r²SCAN+rVV10 predicts that a shorted metal-ferroelectric-metal structure of Pca2_1 HfO2(001) with Mo(110) as top and bottom electrodes (8 cation planes thick, bcc Mo strained to fit the film, abrupt single-domain model, polarization counted from cubic fluorite, with 1/2 O removed for each outermost cation at its top interface, polarized toward the top interface, planes counted from the interface that the polarization points away from) (remark: not checked against measurements) has an out-of-plane polar cation–anion displacement in cation layer 2 of 0.24 angstrom, an out-of-plane polar cation–anion displacement in cation layer 3 of 0.26 angstrom, an out-of-plane polar cation–anion displacement in cation layer 4 of 0.26 angstrom, an out-of-plane polar cation–anion displacement in cation layer 5 of 0.26 angstrom, an out-of-plane polar cation–anion displacement in cation layer 6 of 0.26 angstrom and an out-of-plane polar cation–anion displacement in cation layer 7 of 0.25 angstrom. r²SCAN+rVV10 predicts that a shorted MIM structure with HfN(001) plates and a (001)-oriented Pca2_1 Hf0.5Zr0.5O2 insulator (film 8 cation planes thick, ordered alloy, rock-salt HfN strained in-plane to the film, abrupt one-domain model, polarization measured against cubic fluorite, counting planes from the interface the polarization points away from) (remark: not checked against measurements; the film became distorted at an interface) has an out-of-plane polar cation–anion displacement in cation layer 2 of 0.32 angstrom, an out-of-plane polar cation–anion displacement in cation layer 3 of 0.23 angstrom, an out-of-plane polar cation–anion displacement in cation layer 4 of 0.25 angstrom, an out-of-plane polar cation–anion displacement in cation layer 5 of 0.25 angstrom, an out-of-plane polar cation–anion displacement in cation layer 6 of 0.24 angstrom and an out-of-plane polar cation–anion displacement in cation layer 7 of 0.24 angstrom. r²SCAN+rVV10 predicts that a shorted metal-ferroelectric-metal structure of Pca2_1 ZrO2(001) with Mo(110) as top and bottom electrodes (8 cation planes thick, bcc Mo strained to fit the film, abrupt single-domain model, polarization counted from cubic fluorite, with 1/2 O removed for each outermost cation at its top interface, polarized away from the top interface, planes counted from the interface that the polarization points away from) (remark: not checked against measurements) has an out-of-plane polar cation–anion displacement in cation layer 2 of 0.28 angstrom, an out-of-plane polar cation–anion displacement in cation layer 3 of 0.29 angstrom, an out-of-plane polar cation–anion displacement in cation layer 4 of 0.29 angstrom, an out-of-plane polar cation–anion displacement in cation layer 5 of 0.29 angstrom, an out-of-plane polar cation–anion displacement in cation layer 6 of 0.30 angstrom and an out-of-plane polar cation–anion displacement in cation layer 7 of 0.29 angstrom. r²SCAN+rVV10 predicts that a shorted FeCAP made of (001)-oriented Pca21 Hf0.5Zr0.5O2 and (111)-oriented, tantalum-terminated TaN electrodes (8 cation planes thick, ordered alloy, rock-salt TaN strained to fit the film, abrupt single-domain model, polarization counted from cubic fluorite, with 1/2 O removed for each outermost cation at its top interface, polarized toward the top interface, planes counted from the interface that the polarization points away from) (remark: not checked against measurements; an electrode reconstructed) has an out-of-plane polar cation–anion displacement in cation layer 2 of 0.25 angstrom, an out-of-plane polar cation–anion displacement in cation layer 3 of 0.26 angstrom, an out-of-plane polar cation–anion displacement in cation layer 4 of 0.27 angstrom, an out-of-plane polar cation–anion displacement in cation layer 5 of 0.27 angstrom, an out-of-plane polar cation–anion displacement in cation layer 6 of 0.26 angstrom and an out-of-plane polar cation–anion displacement in cation layer 7 of 0.25 angstrom. r²SCAN+rVV10 gives a shorted FeCAP made of (001)-oriented Pca21 Hf0.5Zr0.5O2 and (0001)-oriented, titanium-terminated TiB2 electrodes (8 cation planes thick, ordered alloy, AlB2-type TiB2 strained to fit the film, abrupt single-domain model, polarization counted from cubic fluorite, polarized from bottom to top, with one O moved from the film's outermost layer into the electrode at the bottom interface, one per 79 Å², neutral cell, planes counted from the interface that the polarization points away from) (remark: not checked against measurements) an out-of-plane polar cation–anion displacement in cation layer 2 of 0.24 angstrom, an out-of-plane polar cation–anion displacement in cation layer 3 of 0.26 angstrom, an out-of-plane polar cation–anion displacement in cation layer 4 of 0.26 angstrom, an out-of-plane polar cation–anion displacement in cation layer 5 of 0.26 angstrom, an out-of-plane polar cation–anion displacement in cation layer 6 of 0.25 angstrom and an out-of-plane polar cation–anion displacement in cation layer 7 of 0.23 angstrom. r²SCAN+rVV10 gives a shorted metal-ferroelectric-metal structure of Pca2_1 Hf0.5Zr0.5O2(001) with W(110) as top and bottom electrodes (8 cation planes thick, ordered alloy, bcc W strained to fit the film, abrupt single-domain model, polarization counted from cubic fluorite, polarized from bottom to top, with one added O atom in the top electrode, one per 79 Å², neutral cell, planes counted from the interface that the polarization points away from) (remark: not checked against measurements) an out-of-plane polar cation–anion displacement in cation layer 2 of 0.29 angstrom, an out-of-plane polar cation–anion displacement in cation layer 3 of 0.31 angstrom, an out-of-plane polar cation–anion displacement in cation layer 4 of 0.31 angstrom, an out-of-plane polar cation–anion displacement in cation layer 5 of 0.31 angstrom, an out-of-plane polar cation–anion displacement in cation layer 6 of 0.32 angstrom and an out-of-plane polar cation–anion displacement in cation layer 7 of 0.32 angstrom. r²SCAN+rVV10 gives a shorted metal-ferroelectric-metal structure of Pca2_1 Hf0.5Zr0.5O2(001) with Mo(110) as top and bottom electrodes (8 cation planes thick, ordered alloy, bcc Mo strained to fit the film, single domain, polarization counted from cubic fluorite, with In in place of all the outermost cations and 1/2 O removed for each outermost cation at its top interface, polarized toward the top interface, planes counted from the interface that the polarization points away from) (remark: not checked against measurements; an interface reacted) an out-of-plane polar cation–anion displacement in cation layer 2 of 0.30 angstrom, an out-of-plane polar cation–anion displacement in cation layer 3 of 0.31 angstrom, an out-of-plane polar cation–anion displacement in cation layer 4 of 0.31 angstrom, an out-of-plane polar cation–anion displacement in cation layer 5 of 0.32 angstrom, an out-of-plane polar cation–anion displacement in cation layer 6 of 0.31 angstrom and an out-of-plane polar cation–anion displacement in cation layer 7 of 0.31 angstrom.